We ran r2SCAN on intermetallic Ti6MnRu5 (Immm, #71) and found that its shear modulus μ is 113 GPa and its elastic modulus is 290 GPa. When Co2Mn3O8 (cobalt manganese oxide) (Pmn21, #31) is calculated with r2SCAN+U, the shear modulus μ is 68 GPa and the elastic modulus is 180 GPa. We ran r2SCAN+U on perovskite YVO3 (Pnma, #62) and found that its shear modulus μ is 94 GPa and its elastic modulus is 243 GPa. When beta-PbO (Pbcm, #57) is calculated with r2SCAN+rVV10, the shear modulus μ is 15 GPa and the elastic modulus is 38 GPa. When TiSbTe (Immm, #71) is calculated with r2SCAN+rVV10, the shear modulus μ is 55.5 GPa and the elastic modulus is 136 GPa. When AlGeS (Cmcm) is calculated with r2SCAN, the shear modulus μ is 12 GPa and the elastic modulus is 29 GPa. We ran r2SCAN on SrMg2P2 (strontium magnesium phosphide) (P-3m1, #164) and found that its shear modulus μ is 45 GPa and its elastic modulus is 107 GPa. When ScRhSe (scandium rhodium selenide) (F-43m, #216) is calculated with r2SCAN, the shear modulus μ is 39 GPa and the elastic modulus is 107 GPa. We ran r2SCAN on Co21Ga2B6 (Fm-3m) and found that its shear modulus μ is 88 GPa and its elastic modulus is 236 GPa. When MgHg2Se3 (magnesium mercury selenide) (Cmc21, #36) is calculated with r2SCAN+U, the shear modulus μ is 14 GPa and the elastic modulus is 39 GPa. When GaNb3O9 (gallium niobium oxide) (C2/c, #15) is calculated with r2SCAN, the shear modulus μ is 17 GPa and the elastic modulus is 40 GPa. When Mn3Co4Ge (manganese cobalt germanide) (R-3m, #166) is calculated with r2SCAN, the shear modulus μ is 116 GPa and the elastic modulus is 293 GPa. We ran r2SCAN on Sr2CaO3 (strontium calcium oxide) (Fddd, #70) and found that its shear modulus μ is 65 GPa and its elastic modulus is 159 GPa. We ran r2SCAN on Mg5SeS4 (C2/m, #12) and found that its shear modulus μ is 55 GPa and its elastic modulus is 133 GPa. We ran r2SCAN on monoclinic Li2SO4 and found that its shear modulus μ is 18 GPa and its elastic modulus is 48 GPa. We ran r2SCAN on Zr2S3 (zirconium sulfide) (P21/m, #11) (treated as non-magnetic) and found that its shear modulus μ is 50.4 GPa and its elastic modulus is 125 GPa. We ran r2SCAN on Mg3PN (Pm-3m, #221) and found that its shear modulus μ is 85.9 GPa and its elastic modulus is 200 GPa. We ran r2SCAN on Mn2Co3Si (manganese cobalt silicide) (Cmmm, #65) and found that its shear modulus μ is 123 GPa and its elastic modulus is 310 GPa. When GdVO4 (I41/amd) is calculated with r2SCAN+U, the shear modulus μ is 49 GPa and the elastic modulus is 130 GPa. When ZnInPS (R3m) is calculated with r2SCAN, the shear modulus μ is 32 GPa and the elastic modulus is 84 GPa. We ran r2SCAN on Co3Ga2Ge2 (cobalt gallium germanide) (Immm, #71) and found that its shear modulus μ is 76 GPa and its elastic modulus is 196 GPa. We ran r2SCAN on AgAlO2 (silver aluminum oxide) (P63/mmc, #194) and found that its shear modulus μ is 64 GPa and its elastic modulus is 171 GPa. When LiScSe2 (lithium scandium selenide) (R-3m, #166) is calculated with r2SCAN+rVV10, the shear modulus μ is 34.7 GPa and the elastic modulus is 85 GPa. When intermetallic CoIn4 (Im-3m, #229) is calculated with r2SCAN, the shear modulus μ is 31 GPa and the elastic modulus is 79 GPa. We ran r2SCAN on Y15C19 (yttrium carbide) (P4/mnc, #128) and found that its shear modulus μ is 75.3 GPa and its elastic modulus is 186 GPa. We ran r2SCAN on intermetallic TiMnFe4 (P3m1, #156) and found that its shear modulus μ is 51 GPa and its elastic modulus is 131 GPa. When NaLa2TaO6 (P21/c) is calculated with r2SCAN, the shear modulus μ is 56 GPa and the elastic modulus is 143 GPa. We ran r2SCAN on Nb3N2 (niobium nitride) (R-3c, #167) and found that its shear modulus μ is 130 GPa and its elastic modulus is 339 GPa. We ran PBEsol on HfMnSb2 (hafnium manganese antimonide) (P-3m1, #164) and found that its shear modulus μ is 47 GPa and its elastic modulus is 116 GPa. We ran r2SCAN+U on Ba2Ag2VF12 (P-1) and found that its shear modulus μ is 16 GPa and its elastic modulus is 42 GPa. We ran r2SCAN on NiAs-type PtBi (P63/mmc) and found that its shear modulus μ is 32 GPa and its elastic modulus is 89 GPa. We ran r2SCAN+rVV10 on CsBaBr3 (cesium barium bromide) (R3c, #161) and found that its shear modulus μ is 3 GPa and its elastic modulus is 9 GPa.